1. BP (space group F-43m), Frank partial of interstitial type, Burgers vector 1/3⟨111⟩, line along ⟨110⟩, fault plane (111), core structure: 5/7 ring, with every atom fourfold, dipole array with cores 16 Å apart: r2SCAN meta-GGA (remark: not checked against measurements) lowest change in an atom's Voronoi volume from the bulk (at the P core) -13.3 %, highest change in an atom's Voronoi volume from the bulk (at the P core) 17.9 %
2. cubic ZnSe (zinc selenide) (space group F-43m), full 60° dislocation, Burgers vector b = 1/2⟨110⟩, ξ = ⟨110⟩, glide on (111), lowest-energy core configuration among those tried, dipole supercell, d_core–core = 19 Å: r2SCAN meta-GGA (remark: not checked against measurements) lowest change in an atom's Voronoi volume from the bulk (at the Zn core) -9.9 %, highest change in an atom's Voronoi volume from the bulk (at the Zn core) 17.3 %
3. cubic Ge (germanium) (space group Fd-3m), full 60° dislocation, Burgers vector 1/2⟨110⟩, line along ⟨110⟩, glide plane (111), core structure: glide set, with a 5/7 ring and its core atoms paired along the line, dipole array with cores 20 Å apart: r2SCAN meta-GGA (remark: not checked against measurements) lowest change in an atom's Voronoi volume from the bulk (at the core) -8.5 %, highest change in an atom's Voronoi volume from the bulk (at the core) 16.2 %
4. cubic SiC (silicon carbide) (space group F-43m), Shockley partial of 30° character, Burgers vector 1/6⟨112⟩, line along ⟨110⟩, glide plane (111), core structure: shuffle set, without the glide set's core column, dipole array with cores 14 Å apart: r2SCAN meta-GGA (remark: not checked against measurements) lowest change in an atom's Voronoi volume from the bulk (at the Si core) -2.8 %, highest change in an atom's Voronoi volume from the bulk (at the Si core) 31.2 %